According to r2SCAN, a Ga atom (bonded to 4 O; to 5 O without the defect; 3.85 Å from the defect) at an O vacancy (charge +2; the missing O was bonded to 1 In and 2 Ga; nearest metals Ga at 2.2 Å, In at 2.5 Å, Ga at 2.7 Å, Ga at 3.2 Å and In at 3.7 Å) in amorphous InGaZnO4 (cooled at 3 K/ps) (remark: such values missed their lab check; a learned potential made the glass; includes a lasting rearrangement of the glass) has a ⁷¹Ga NMR quadrupolar coupling parameter C_Q of -15.9 MHz and a quadrupolar asymmetry of 0.75.